formula & case & functional & remark & result \\
\hline
α-cristobalite SiO2(101) surface with 4.9 single silanol groups/nm² & reaction O-AlMe2* + H2O2 → O-AlMe(OMe)* + H2O (oxidant's insertion; following O-H* + AlMe3 → O-AlMe2* + CH4; the grafted Al is bonded to one O and one OH of the surface), slab area 1.63 nm² per cell & RPBE//r²SCAN+rVV10 & not checked against measurements; a lower path may exist & Ea (from the adsorbed state) 0.18 eV; transition state energy ETS referenced to the non-interacting reactants -0.15 eV; Ea,rev from an intermediate 4.35 eV; overall ΔE‡ including the desorption step (greatest rise from any state to any that follows it) 0.90 eV \\
bare Ni(111) & reaction CoCp(CO)2 → Co(C5H5)(CO)* + CO* (dissociative adsorption), 0.83 nm² cell & rev-vdW-DF2//r²SCAN+rVV10 & r2SCAN+rVV10 missed its lab check on barriers & activation barrier from the adsorbed state 0.06 eV; relative energy of the transition state (zero = separated reactants) -2.35 eV; Ea,rev 0.60 eV \\
H-terminated Ge(111) (one H per surface Ge atom) & etch step (*Ge)3GeCl + Cl2(g) → (*Ge)2GeCl2 + *GeCl (Cl2 breaking the Ge-Ge back bond), supercell cross-section 1.25 nm² & r²SCAN+rVV10 & this method missed its lab check on barriers; a lower path may exist & energy barrier from the adsorbed reactants to the transition state 0.77 eV; transition state energy ETS referenced to the free reactants 0.50 eV; effective barrier (largest energy rise from an earlier to a later state along the pathway) 0.77 eV \\
β-phase Si3N4 (0001) surface functionalized with NH2 at 6.0 groups/nm² and NH at 6.0 groups/nm² & etch step (*N)2(*NH)SiF + HF(g) + H2O(g) → (*N)2SiF2···*NH2 + H2O(g) (HF adding across the Si-N back bond (to *NH), with H2O as the proton's relay; biaxially strained by -2%), supercell cross-section 1.44 nm² & RPBE//r²SCAN+rVV10 & r2SCAN+rVV10 missed its lab check on barriers; other bonds change too & energy barrier from the adsorbed reactants to the transition state 1.59 eV; transition state energy ETS referenced to the free reactants 0.88 eV; Ea,rev (from an intermediate) 0.85 eV; effective activation energy Ea,eff (largest rise from any state to any subsequent state, desorption included) 1.59 eV \\
otherwise H-saturated Si(110) & reaction I* + H* → HI(g) (recombinative desorption) at two top atoms that face each other across a trough (Si-I and Ge-H), periodic surface cell, 1.25 nm² & RPBE//r²SCAN+rVV10 & r2SCAN+rVV10 missed its lab check on barriers; no saddle was found & E_act 2.24 eV \\
otherwise H-covered Si(001)-2×1 with rebonded SB steps & reaction CH3* + H* → CH4(g) (recombinative desorption) at the two atoms of the upper terrace's last dimer (Si-CH3 and Si-H), 4.73 nm² cell & HSE06-D3(BJ)//r²SCAN+rVV10 with a ωB97M-V cluster correction & r2SCAN+rVV10 missed its lab check on barriers; a bare dimer is flat rather than buckled in some state & E_act 3.11 eV \\